Relaxed structures from a DFT study of a Ga vacancy near the interface of Al2O3 on In0.5Ga0.5As(110)

They can include metastable forms and reference structures, such as a clean host or a free molecule. Learned potentials proposed many of the starting structures, and made any amorphous part.

A periodic cell (Al60As54Ga29H4In24O90, charge -1), relaxed in r2SCAN:
261
Lattice="11.849 0 0 0 12.4576 0 0.4713 -0.3127 30.4117" pbc="T T T"
As 1.589 4.095 0.18
As 1.575 8.206 0.221
As 7.358 8.261 0.173
As 1.575 12.384 0.346
As 7.809 4.148 0.422
Ga 3.036 6.158 0.513
Ga 9.074 1.906 0.62
Ga 8.901 6.454 0.648
Ga 8.936 10.043 0.7
As 7.717 12.286 0.784
Ga 2.678 2.049 0.895
Ga 2.678 10.263 0.883
H 8.502 12.301 2.079
In 0.173 4.108 2.394
In 6.076 4.143 2.484
In 0.228 8.199 2.476
In 6.035 8.186 2.464
In 0.118 12.331 2.533
As 10.435 2.009 2.65
As 4.404 2.094 2.629
As 4.391 6.145 2.6
As 10.389 6.182 2.587
As 4.367 10.224 2.651
As 10.392 10.219 2.666
In 5.801 12.376 2.674
As 1.636 4.093 4.612
As 7.589 4.074 4.638
As 7.56 8.208 4.623
Ga 3.008 2.027 4.715
Ga 8.934 1.989 4.667
Ga 3.075 6.13 4.689
Ga 8.966 6.156 4.659
As 1.679 8.19 4.668
Ga 3.016 10.274 4.741
Ga 8.926 10.278 4.681
As 1.671 12.368 4.662
As 7.536 12.368 4.668
In 5.99 4.06 6.749
In 11.879 4.065 6.699
In 5.987 8.197 6.747
In 11.879 8.208 6.72
As 10.279 10.291 6.75
In 11.886 12.368 6.721
As 4.362 1.998 6.785
As 10.276 1.982 6.753
As 4.38 6.126 6.777
As 10.277 6.135 6.757
As 4.382 10.276 6.79
In 5.959 12.372 6.771
Ga 2.948 2.008 8.844
Ga 8.907 1.979 8.85
As 1.583 4.073 8.816
Ga 2.976 6.14 8.825
As 1.586 8.204 8.831
Ga 2.974 10.262 8.841
Ga 8.91 10.284 8.832
As 1.621 12.358 8.806
As 7.541 12.36 8.842
As 7.538 4.054 8.871
Ga 8.922 6.124 8.858
As 7.554 8.197 8.857
In 5.856 -0.082 10.864
In 11.866 -0.109 10.882
As 4.299 2.003 10.918
As 10.25 1.963 10.934
In 11.856 4.032 10.936
As 4.306 6.148 10.898
As 4.337 10.239 10.896
As 10.243 10.281 10.911
In 5.913 4.065 10.967
As 10.248 6.111 10.954
In 5.958 8.186 10.969
In 11.857 8.198 10.951
As 7.381 -0.025 12.95
Ga 8.753 10.393 12.9
As 1.731 12.288 12.888
Ga 8.85 1.975 13.013
As 1.634 4.021 12.999
Ga 2.923 6.13 12.96
Ga 8.816 6.105 13.014
Ga 3.023 10.158 13.004
Ga 3.029 1.946 13.067
As 7.444 4.033 13.102
As 1.463 8.212 13.118
As 7.502 8.216 13.094
In 11.803 -0.073 14.741
As 10.367 2.045 14.999
As 4.294 6.078 14.98
As 9.901 10.608 15.047
In 11.904 4.138 15.085
As 10.158 6.111 15.076
As 4.416 10.189 15.069
As 4.362 1.816 15.223
In 11.431 8.399 15.154
In 5.886 3.956 15.302
In 6.012 8.092 15.32
In 6.19 12.224 15.325
Ga 2.528 6.358 16.666
Ga 2.697 9.946 16.809
As 8.358 11.574 16.819
As 1.485 12.188 16.952
Ga 2.691 1.991 17.059
As 7.909 3.413 17.083
Ga 8.813 5.739 17.137
As 1.042 8.19 17.198
Ga 9.623 1.45 17.347
As 1.412 4.184 17.337
As 6.858 7.092 17.574
H 3.475 9.661 18.212
O 10.65 9.936 18.244
O 3.468 6.692 18.3
O 10.762 2.726 18.454
H 7.265 3.569 18.46
Al 11.453 11.402 18.536
O 10.532 0.377 18.921
O 3.406 1.501 18.853
O 9.922 5.48 18.86
O 5.026 4.129 19.068
Al 11.262 4.34 19.056
Al 2.206 0.147 19.332
Al 3.868 5.385 19.382
Al 3.936 7.995 19.424
O 5.287 9.144 19.531
O 5.981 11.919 19.539
Al 7.163 8.556 19.557
Al 9.929 9.274 19.653
O 8.051 10.073 19.66
O 0.893 11.24 19.743
O 8.922 7.836 19.824
Al 11.196 1.734 19.92
Al 4.095 2.747 19.933
O 1.149 1.382 20.236
O 2.862 4.141 20.199
Al 9.046 6.186 20.23
Al 4.955 10.742 20.209
O 3.268 11.338 20.247
Al 6.324 4.099 20.301
O 2.385 8.42 20.338
O 6.013 2.377 20.399
O 0.779 5.747 20.431
O 4.598 6.635 20.426
O 7.422 5.475 20.528
Al 1.967 10.143 20.538
Al 6.368 0.704 20.603
O 10.992 3.589 20.72
O 11.407 8.556 20.724
Al 0.902 7.431 20.882
O 10.15 10.687 20.886
Al 8.479 11.181 20.89
O 8.097 0.49 21.014
O 6.817 8.018 21.348
Al 1.736 4.665 21.455
Al 6.002 6.417 21.512
O 10.678 1.158 21.622
O 3.624 2.137 21.6
Al 1.926 1.828 21.746
O 5.481 4.577 21.818
O 9.892 5.995 21.838
O 5.417 0.451 22.03
Al 11.289 9.951 21.991
O 5.125 10.295 21.997
Al 9.021 1.427 22.168
Al 10.257 4.252 22.184
O 1.287 10.028 22.166
O 7.846 10.546 22.44
O 1.224 3.241 22.484
Al 6.547 9.315 22.49
O 8.794 3.167 22.562
O 2.705 5.475 22.691
O 0.667 7.119 22.722
O 1.479 0.543 22.91
Al 4.923 2.004 22.905
Al 11.53 0.442 22.996
Al 10.722 7.202 22.962
O 5.275 6.649 23.107
O 10.525 8.914 23.234
Al 4.855 11.659 23.167
Al 4.414 5.072 23.26
O 11.132 11.281 23.336
O 8.982 0.485 23.673
O 11.188 4.416 23.671
Al 2.044 9.695 23.71
O 2.972 8.217 23.82
O 6.522 2.011 23.871
Al 2.046 6.651 23.89
O 4.354 3.451 23.968
Al 8.007 11.44 23.995
O 4.159 0.775 24.067
Al 7.667 3.345 24.069
O 6.199 8.797 24.133
O 3.3 10.924 24.099
Al 0.533 3.035 24.235
O 6.299 11.72 24.2
O 11.246 1.603 24.295
Al 2.425 0.596 24.426
Al 4.614 7.686 24.355
O 6.982 4.789 24.626
O 10.197 6.731 24.588
Al 10.799 10.08 24.613
O 2.128 2.27 24.915
O 3.699 6.06 24.877
O 0.79 9.724 24.927
O 8.94 10.327 24.978
Al 6.068 0.73 25.227
Al 9.605 1.335 25.168
Al 11.3 5.369 25.215
O 8.895 2.962 25.31
O 0.99 6.415 25.375
Al 3.758 2.837 25.502
O 12.147 3.866 25.807
Al 6.629 8.562 25.848
O 7.774 0.495 25.925
Al 3.394 11.044 25.928
O 2.147 -0.155 25.997
O 7.596 7.057 26.025
Al 9.35 7.062 26.12
O 4.902 8.209 26.086
O 5.042 1.821 26.295
Al 6.918 5.358 26.253
O 4.977 11.492 26.326
O 10.849 10.322 26.399
Al 3.863 5.646 26.604
O 3.061 4.025 26.685
O 10.278 5.68 26.735
O 10.168 1.452 26.831
O 2.601 9.743 26.819
Al 0.736 9.961 26.768
Al 9.051 10.118 26.79
O 7.201 9.849 26.911
Al 9.054 3.084 27.112
O 5.45 5.474 27.071
Al 1.259 6.835 27.117
Al 1.387 3.695 27.187
O 9.514 8.382 27.28
O 7.806 4.349 27.444
O 2.977 6.992 27.412
Al 3.827 8.59 27.479
O 12.227 8.289 27.584
Al 1.827 0.364 27.748
Al 7.971 0.368 27.689
Al 5.816 10.755 27.689
O 1.004 2.009 27.775
O 0.817 5.284 27.924
O 0.576 11.501 27.937
O 9.136 11.504 27.962
Al 4.999 1.235 28.052
Al 11.146 1.884 28.216
O 8.105 2.023 28.224
O 6.34 -0.09 28.284
O 3.428 0.594 28.286
O 10.459 3.532 28.291
Al 10.927 5.232 28.325
O 4.82 9.579 28.477
Al 10.734 8.266 28.612
Al 7.005 3.354 28.796
Al 10.791 11.504 28.759
O 5.483 2.615 28.957
O 10.556 6.614 29.344
O 10.739 0.737 29.477
O 10.623 9.834 29.478
H 4.573 5.851 29.773

A periodic cell (Al60As54Ga29H4In24O90, charge -2, net moment 1 μB), relaxed in r2SCAN:
261
Lattice="11.849 0 0 0 12.4576 0 0.4713 -0.3127 30.4117" pbc="T T T"
As 7.383 8.249 0.144
As 1.634 4.076 0.156
As 1.633 8.193 0.189
As 1.612 12.367 0.334
As 7.84 4.137 0.403
Ga 3.081 6.136 0.488
Ga 9.109 1.89 0.596
Ga 8.927 6.442 0.614
Ga 8.955 10.038 0.669
Ga 2.741 10.252 0.836
As 7.746 12.278 0.785
Ga 2.722 2.029 0.864
H 8.535 12.294 2.077
In 0.212 4.091 2.365
In 0.268 8.19 2.432
In 6.069 8.173 2.436
In 6.117 4.126 2.461
As 10.431 6.17 2.543
In 0.155 12.315 2.515
As 10.472 1.993 2.627
As 4.444 2.079 2.602
As 4.433 6.127 2.572
As 4.411 10.214 2.624
As 10.426 10.204 2.623
In 5.842 12.365 2.685
As 1.669 4.075 4.585
As 7.642 4.057 4.599
Ga 9.016 6.141 4.622
As 1.72 8.178 4.621
As 7.604 8.19 4.581
Ga 8.969 10.261 4.643
As 1.706 12.352 4.643
Ga 3.044 2.009 4.684
Ga 8.982 1.968 4.656
Ga 3.108 6.11 4.654
Ga 3.057 10.263 4.712
As 7.578 12.351 4.678
As 4.401 1.977 6.748
As 10.319 1.958 6.746
In 6.029 4.037 6.691
In 11.921 4.04 6.681
As 4.417 6.103 6.731
As 10.326 6.121 6.718
In 6.017 8.181 6.694
In 11.927 8.197 6.676
As 10.32 10.277 6.702
In 11.932 12.35 6.714
As 4.424 10.267 6.76
In 6.008 12.36 6.798
Ga 3.004 1.966 8.819
As 1.627 4.035 8.794
As 7.591 4.026 8.79
Ga 3.008 6.109 8.778
Ga 8.949 6.112 8.808
As 1.649 8.192 8.77
As 7.586 8.188 8.788
Ga 3.032 10.263 8.826
Ga 8.944 10.278 8.777
As 1.655 12.339 8.804
Ga 8.957 1.949 8.861
As 7.571 12.346 8.887
As 4.364 6.101 10.825
As 10.275 10.277 10.827
As 4.341 1.94 10.895
In 5.949 4.005 10.852
In 11.877 4.017 10.906
As 10.286 6.104 10.89
In 5.975 8.171 10.886
In 11.875 8.203 10.85
As 4.392 10.255 10.887
In 11.906 12.33 10.901
In 5.975 -0.105 11.019
As 10.277 1.939 10.97
As 7.515 3.995 12.947
Ga 2.956 6.142 12.863
As 1.576 8.198 12.937
As 7.574 8.19 12.949
Ga 8.935 10.324 12.925
Ga 2.992 1.922 13.003
As 1.651 4.024 12.963
Ga 8.853 6.073 12.954
Ga 3.046 10.227 12.982
As 1.647 12.286 12.98
Ga 8.858 1.886 13.082
As 7.455 -0.129 13.172
In 5.762 4.077 14.905
As 4.287 6.218 14.909
In 11.618 8.307 14.886
In 11.719 12.107 14.932
As 10.275 6.035 14.977
As 4.371 1.904 15.075
As 10.383 1.898 15.116
In 11.935 4.002 15.072
In 5.999 8.237 15.058
As 4.436 10.325 15.057
As 9.936 10.253 15.087
In 6.224 -0.035 15.706
Ga 2.538 6.344 16.654
Ga 2.694 9.914 16.738
Ga 2.728 1.956 16.902
As 1.619 12.218 16.915
As 7.438 3.997 16.974
Ga 9 5.933 17.083
As 1.025 8.17 17.101
As 1.466 4.192 17.292
As 7.372 7.8 17.294
Ga 9.813 1.68 17.552
As 7.41 1.723 17.886
H 6.495 4.673 17.92
H 3.444 9.449 18.18
O 10.389 10.086 18.175
O 3.581 6.623 18.254
O 10.909 2.89 18.525
Al 9.036 9.161 18.523
O 3.312 1.5 18.784
O 9.948 5.584 18.866
O 10.568 0.501 18.959
Al 11.379 4.536 19.177
Al 10.987 11.277 19.221
Al 2.085 0.112 19.262
O 5.027 3.969 19.31
Al 3.842 8.04 19.342
Al 3.935 5.387 19.439
O 5.855 12.006 19.504
O 5.193 9.194 19.608
O 7.852 10.133 19.589
Al 6.921 8.573 19.702
O 0.809 11.168 19.718
O 8.726 7.882 19.76
Al 3.769 2.784 19.857
Al 11.237 1.864 20.001
O 2.757 4.24 20.173
Al 8.986 6.25 20.225
O 3.177 11.328 20.237
O 1.151 1.373 20.28
O 2.284 8.385 20.316
Al 4.891 10.836 20.272
O 0.685 5.719 20.423
O 4.606 6.713 20.398
Al 6.427 0.766 20.545
O 7.362 5.502 20.526
Al 6.329 4.051 20.55
Al 1.909 10.125 20.55
O 11.022 3.642 20.777
O 10.231 10.883 20.847
Al 8.491 11.076 20.905
O 8.109 0.363 21.037
Al 0.859 7.397 20.959
O 6.324 2.435 21.138
O 11.255 8.33 21.094
O 6.76 8.048 21.438
O 3.63 2.154 21.517
Al 1.677 4.672 21.515
O 10.665 1.217 21.645
Al 5.932 6.461 21.57
Al 1.954 1.78 21.79
O 9.822 6.002 21.819
O 5.384 0.37 21.945
O 5.41 4.724 21.884
Al 11.18 9.912 22.012
O 5.082 10.29 22.044
Al 8.971 1.425 22.14
Al 10.215 4.286 22.209
O 1.221 10.007 22.172
O 1.256 3.21 22.498
O 7.878 10.47 22.464
O 8.799 3.176 22.576
Al 6.494 9.34 22.584
Al 5.084 2.03 22.723
O 2.695 5.482 22.709
O 0.69 7.028 22.781
Al 10.722 7.315 22.812
O 1.473 0.509 22.926
Al 11.51 0.453 23
O 5.215 6.73 23.162
Al 4.838 11.696 23.172
Al 4.39 5.114 23.329
O 11.093 11.301 23.349
O 10.465 8.969 23.358
O 8.973 0.5 23.665
O 11.206 4.393 23.652
Al 1.995 9.726 23.721
O 6.561 2.002 23.881
O 4.391 3.45 23.921
Al 2.044 6.655 23.934
O 2.934 8.254 23.891
O 4.186 0.815 24.008
Al 8.013 11.456 23.992
Al 7.687 3.347 24.069
O 3.248 10.974 24.105
Al 0.537 3.019 24.238
O 6.16 8.842 24.22
O 6.302 11.733 24.185
O 11.252 1.595 24.317
Al 2.466 0.561 24.42
Al 4.575 7.733 24.429
O 10.208 6.726 24.49
O 6.991 4.792 24.616
Al 10.788 10.145 24.671
O 2.136 2.245 24.897
O 3.676 6.068 24.912
O 0.774 9.794 24.967
O 8.93 10.399 25.034
Al 6.091 0.774 25.183
Al 9.605 1.336 25.16
Al 11.312 5.397 25.154
O 8.908 2.968 25.311
Al 3.777 2.81 25.432
O 0.993 6.43 25.405
O 12.167 3.885 25.785
O 7.768 0.515 25.923
Al 6.614 8.551 25.916
Al 3.374 11.018 25.946
O 2.176 -0.141 26.021
O 7.602 7.057 26.005
Al 9.367 7.073 26.019
Al 6.933 5.362 26.244
O 4.891 8.194 26.165
O 5.042 1.802 26.276
O 4.963 11.407 26.332
O 10.84 10.36 26.471
Al 3.866 5.626 26.634
O 3.083 3.998 26.657
O 10.287 5.699 26.678
O 10.165 1.438 26.827
Al 0.735 9.968 26.805
Al 9.026 10.124 26.821
O 2.59 9.724 26.853
O 7.19 9.83 26.979
Al 9.053 3.077 27.105
O 5.465 5.475 27.065
Al 1.26 6.828 27.14
Al 1.404 3.693 27.157
O 9.514 8.374 27.219
O 7.817 4.352 27.437
O 2.977 6.969 27.451
Al 3.808 8.582 27.55
O 12.224 8.287 27.589
Al 7.948 0.375 27.683
Al 5.792 10.747 27.725
Al 1.844 0.38 27.754
O 1.009 2.017 27.763
O 0.82 5.266 27.924
Al 5.002 1.254 28.038
O 0.601 11.514 27.952
O 9.102 11.515 27.984
Al 11.152 1.887 28.197
O 8.101 2.025 28.221
O 6.319 -0.083 28.28
O 3.439 0.617 28.308
O 10.457 3.533 28.263
Al 10.918 5.232 28.267
O 4.798 9.582 28.548
Al 10.707 8.255 28.57
Al 10.786 11.502 28.711
Al 7.013 3.365 28.788
O 5.486 2.636 28.938
O 10.55 6.603 29.302
O 10.611 9.827 29.436
O 10.752 0.735 29.458
H 4.618 5.828 29.748

A periodic cell (Al60As54Ga29H4In24O90, charge -3), relaxed in r2SCAN:
261
Lattice="11.849 0 0 0 12.4576 0 0.4713 -0.3127 30.4117" pbc="T T T"
As 1.66 4.114 0.138
As 1.636 8.217 0.178
As 7.382 8.247 0.165
As 1.636 12.412 0.301
As 7.824 4.127 0.406
Ga 3.104 6.176 0.478
Ga 9.094 1.885 0.615
Ga 8.918 6.432 0.635
Ga 8.959 10.019 0.7
Ga 2.77 2.075 0.832
Ga 2.757 10.281 0.785
As 7.747 12.269 0.789
H 8.551 12.284 2.072
In 0.246 4.123 2.356
In 0.29 8.213 2.434
In 6.133 4.163 2.487
As 10.45 6.192 2.542
In 6.082 8.21 2.458
In 0.19 12.352 2.495
As 10.499 2.026 2.607
As 4.465 2.116 2.596
As 4.449 6.166 2.57
As 10.459 10.238 2.62
As 4.423 10.256 2.58
In 5.86 12.401 2.69
As 1.743 -0.049 4.621
Ga 9.02 2.029 4.641
As 1.704 4.13 4.577
As 7.674 4.115 4.611
Ga 9.053 6.194 4.63
As 1.749 8.228 4.618
As 7.645 8.248 4.579
Ga 9.011 10.32 4.642
As 7.617 -0.047 4.66
Ga 3.082 2.067 4.685
Ga 3.143 6.166 4.658
Ga 3.087 10.316 4.675
In 0.134 -0.025 6.705
As 10.368 2.04 6.715
As 4.452 2.057 6.743
In 0.124 4.118 6.686
In 6.081 4.118 6.727
As 4.466 6.181 6.726
As 10.372 6.194 6.716
In 0.124 8.268 6.692
In 6.069 8.255 6.701
As 4.474 10.341 6.701
As 10.376 10.355 6.685
In 6.055 -0.021 6.783
As 1.72 -0.016 8.779
As 7.645 -0.012 8.845
Ga 3.072 2.072 8.833
Ga 9.019 2.059 8.832
As 1.692 4.136 8.786
As 7.647 4.131 8.823
Ga 3.073 6.207 8.788
Ga 9.019 6.21 8.826
As 1.707 8.285 8.773
As 7.653 8.283 8.781
Ga 3.086 10.358 8.762
Ga 9.016 10.368 8.769
As 4.432 6.216 10.832
As 4.475 10.368 10.775
As 10.366 10.38 10.801
In 6.029 0.02 10.95
In 11.973 0.001 10.886
As 4.417 2.081 10.908
As 10.353 2.07 10.909
In 6.041 4.143 10.937
In 11.959 4.138 10.913
As 10.368 6.224 10.899
In 6.051 8.276 10.889
In 11.978 8.309 10.902
Ga 3.128 10.382 12.847
As 1.737 -0.023 12.938
Ga 3.061 6.253 12.906
Ga 9.011 10.403 12.888
As 7.601 0.025 13.015
Ga 3.077 2.081 13.046
Ga 8.968 2.078 13.033
As 1.718 4.165 12.974
As 7.599 4.167 13.037
Ga 8.979 6.238 13.006
As 1.697 8.338 12.982
As 7.62 8.304 12.963
As 4.578 10.47 14.813
In 11.769 12.297 14.866
As 10.44 2.066 15.021
As 4.365 6.251 14.975
As 10.41 6.281 15.032
In 11.795 8.539 15.028
As 10.026 10.409 15.035
As 4.426 2.104 15.147
In 11.967 4.165 15.077
In 6.009 8.305 15.087
In 6.008 4.185 15.199
In 6.201 0.095 15.306
Ga 2.592 6.52 16.703
Ga 3.035 10.386 16.693
As 1.601 -0.043 16.856
Ga 2.76 2.059 17.035
As 7.948 3.943 16.994
Ga 8.967 6.166 17.067
As 1.405 8.578 17.149
As 1.47 4.322 17.32
As 7.43 8.095 17.269
Ga 9.638 1.641 17.419
As 7.572 0.271 17.518
Al 8.383 10.372 17.86
H 4.043 10.464 17.887
O 10.071 10.321 18.062
H 7.139 4.144 18.263
O 3.585 6.618 18.335
O 10.799 2.864 18.459
O 3.307 1.462 18.862
O 9.941 5.635 18.9
O 10.437 0.531 19.005
O 4.995 4.019 19.118
Al 11.287 4.491 19.104
Al 10.835 11.295 19.194
Al 2.009 0.023 19.266
Al 3.806 5.242 19.381
Al 3.923 7.8 19.609
O 5.136 9.034 19.583
O 7.658 10.237 19.607
O 0.671 11.186 19.6
O 5.551 11.926 19.584
Al 7.062 8.547 19.713
Al 4.055 2.621 19.948
Al 11.171 1.838 19.953
O 8.642 7.859 19.994
O 2.799 4.045 20.233
Al 4.662 10.641 20.192
O 2.963 11.118 20.18
O 1.075 1.326 20.269
Al 8.953 6.244 20.251
Al 6.264 4.014 20.386
O 0.715 5.671 20.419
O 2.419 8.259 20.436
Al 1.584 9.907 20.414
O 5.996 2.3 20.451
O 4.57 6.418 20.514
Al 6.287 0.597 20.567
O 7.353 5.401 20.599
O 11.788 8.753 20.633
O 10.967 3.61 20.74
Al 0.905 7.347 20.92
O 10.154 10.893 20.859
Al 8.432 11.033 20.921
O 8.001 0.341 21.051
O 6.585 7.98 21.449
Al 1.664 4.573 21.47
O 3.579 2.073 21.636
Al 5.97 6.307 21.615
O 10.622 1.198 21.667
Al 1.883 1.744 21.756
O 5.447 4.444 21.932
O 9.825 5.958 21.861
Al 11.22 9.925 21.902
O 4.985 10.284 22.025
O 5.417 0.44 22.091
Al 8.936 1.339 22.145
Al 10.173 4.21 22.19
O 1.221 10.128 22.18
O 8.723 3.101 22.549
O 1.176 3.163 22.515
Al 6.376 9.295 22.542
O 7.78 10.41 22.455
O 2.617 5.424 22.698
O 0.573 7.032 22.732
O 1.416 0.495 22.946
Al 4.897 1.988 22.912
Al 11.466 0.391 22.996
Al 10.632 7.145 22.978
O 10.453 8.87 23.134
O 5.21 6.543 23.201
Al 4.795 11.656 23.179
Al 4.308 4.998 23.29
O 11.015 11.243 23.342
O 8.892 0.424 23.679
O 11.104 4.352 23.685
Al 1.982 9.691 23.661
O 2.89 8.183 23.825
O 6.476 1.996 23.92
Al 1.96 6.611 23.902
O 4.285 3.403 24.028
Al 7.95 11.358 23.976
O 4.118 0.757 24.109
Al 7.647 3.304 24.063
O 3.223 10.92 24.126
Al 0.469 2.954 24.247
O 6.06 8.762 24.183
O 6.248 11.664 24.229
O 11.186 1.527 24.329
Al 2.378 0.512 24.444
Al 4.513 7.626 24.395
O 7.036 4.773 24.625
O 10.134 6.712 24.612
Al 10.739 10.009 24.57
O 3.564 6.017 24.904
O 0.729 9.664 24.905
O 2.06 2.187 24.962
O 8.862 10.232 24.972
Al 6.053 0.715 25.214
Al 9.544 1.259 25.168
Al 11.227 5.309 25.217
O 8.854 2.894 25.318
O 0.902 6.365 25.385
Al 3.699 2.736 25.532
O 12.085 3.809 25.811
O 7.729 0.448 25.95
Al 6.539 8.504 25.879
Al 3.324 10.966 25.946
O 2.091 -0.223 26.031
O 7.523 7.012 26.06
Al 9.276 7.011 26.135
O 4.823 8.118 26.144
O 5.023 1.759 26.327
Al 6.874 5.296 26.252
O 10.784 10.256 26.371
O 4.902 11.372 26.368
Al 3.788 5.574 26.612
O 3.007 3.946 26.709
O 10.195 5.614 26.736
Al 0.67 9.9 26.742
O 10.105 1.376 26.84
O 2.529 9.664 26.837
Al 8.991 10.054 26.78
O 7.139 9.78 26.943
O 5.384 5.374 27.031
Al 8.995 3.01 27.113
Al 1.194 6.771 27.12
Al 1.33 3.627 27.182
O 9.453 8.326 27.294
O 2.908 6.911 27.446
O 7.745 4.275 27.454
Al 3.746 8.521 27.528
O 12.166 8.229 27.577
Al 7.921 0.3 27.704
Al 5.752 10.678 27.724
Al 1.779 0.301 27.771
O 0.953 1.951 27.79
O 0.751 5.217 27.921
O 0.519 11.436 27.933
O 9.086 11.434 27.965
Al 4.972 1.172 28.066
Al 11.096 1.819 28.203
O 8.057 1.954 28.248
O 6.293 -0.164 28.308
O 3.388 0.569 28.278
O 10.406 3.465 28.287
Al 10.865 5.166 28.314
O 4.748 9.51 28.533
Al 10.683 8.214 28.605
Al 10.744 11.448 28.745
Al 6.968 3.289 28.819
O 5.452 2.535 29.009
O 10.53 6.559 29.334
O 10.714 0.677 29.473
O 10.606 9.782 29.47
H 4.649 5.872 29.744
